Computed values

Task: estimate the B3LYP result for Ti2SnO6 in C2/m (remark: without LO-TO splitting).
Answer: highest Γ-point phonon frequency 779 cm⁻¹

Task: estimate the r2SCAN+U result for TaV2O6 in P1 (remark: without LO-TO splitting).
Answer: highest Γ-point phonon frequency 828 cm⁻¹

Q: What does DFT (r2SCAN) give for NaBa4Ga2B8O18Br3 in P42nm (remark: without LO-TO splitting)?
A: The highest Γ-point phonon frequency is 1431 cm⁻¹.

Task: estimate the DFT (r2SCAN) result for Li2TiS3 in P-1 (remark: without LO-TO splitting).
Answer: highest Γ-point phonon frequency 390 cm⁻¹

Q: What does DFT (r2SCAN) give for LiCuO in I41/acd (remark: without LO-TO splitting)?
A: The highest Γ-point phonon frequency is 658 cm⁻¹.

Q: What does r2SCAN+U give for Na6SrCaFe4(PO4)6 in R-3 (remark: without LO-TO splitting)?
A: The highest Γ-point phonon frequency is 1138 cm⁻¹.

Task: estimate the r2SCANh result for InSbO3 in Pnma (remark: without LO-TO splitting).
Answer: highest Γ-point phonon frequency 626 cm⁻¹

Q: What does r2SCAN+U give for La2NiTiO6 in P-1 (remark: without LO-TO splitting)?
A: The highest Γ-point phonon frequency is 737 cm⁻¹.

Q: What does r2SCAN0 give for Lu2Si2O7 in P-31m (remark: without LO-TO splitting)?
A: The highest Γ-point phonon frequency is 1207 cm⁻¹.

Q: What does HSEsol give for Ag2SiTe2Se in Cmc21 (remark: without LO-TO splitting)?
A: The highest Γ-point phonon frequency is 397 cm⁻¹.

Task: estimate the r2SCAN+U result for CoSnTa2O8 in Cmmm (remark: without LO-TO splitting).
Answer: highest Γ-point phonon frequency 827 cm⁻¹

Task: estimate the hybrid DFT (HSE06) result for LiAgTiO3 in C2/c (remark: without LO-TO splitting).
Answer: highest Γ-point phonon frequency 649 cm⁻¹

Q: What does DFT (r2SCAN) give for MgNb2O4 in Pnnm (remark: without LO-TO splitting)?
A: The highest Γ-point phonon frequency is 725 cm⁻¹.

Task: estimate the HSE06+D3 result for BiSbOSe2 in C2/m (remark: without LO-TO splitting).
Answer: highest Γ-point phonon frequency 600 cm⁻¹

Task: estimate the DFT (r2SCAN) result for MnSi3P5 in P1 (remark: without LO-TO splitting).
Answer: highest Γ-point phonon frequency 525 cm⁻¹

Task: estimate the r2SCANh result for Zn2SnGeN4 in Pc (remark: without LO-TO splitting).
Answer: highest Γ-point phonon frequency 751 cm⁻¹